Within r2SCAN, a Zn atom (bonded to 4 O and 1 H; to 4 O without the defect; 2.01 Å from the defect) at interstitial H (charge -1; as H on metal; nearest metals Ga at 1.6 Å, Zn at 2.0 Å, Zn at 2.4 Å, Ga at 3.1 Å and Zn at 3.1 Å) in InGaZnO₄ (amorphous, quench rate = 3 K/ps) (remark: such values missed their lab check; a learned potential made the glass; usually not the lowest form at this charge) is found to have a quadrupole coupling C_Q of ⁶⁷Zn of -23.6 MHz and a field-gradient asymmetry η of 0.65.